DFT results

At the r2SCAN on r2SCAN+rVV10 geometries level, a free-standing (111) film of 6 cation layers cut from polar orthorhombic (Pca21) HfO2 (polar axis c, with 1 × (OH⁻ added on the positive face and H⁺ added on the negative face), doped with 1 La for Hf and 1 interstitial H per 45 Å² cell, dopants in the outermost cation layer at the polarization's positive face) (remark: not checked against measurements; includes a lasting rearrangement of the host) shows a solution energy (taking up hexagonal La2O3 and H2O and giving off monoclinic HfO2) of -2.199 eV per La.
According to r2SCAN+rVV10, a slab model of the monoclinic Hf₀.₅Zr₀.₅O₂ (1̄11) surface (P21/c, free-standing, 6 cation layers) (Hf and Zr in alternate planes, with 2 H2O taken up on each face, doped with 1 La for Hf and 1 interstitial H per 44 Å² cell, dopants in the middle layers) (remark: not checked against measurements) has a solution energy (taking up hexagonal La2O3 and H2O and giving off monoclinic HfO2) of 0.775 eV per La.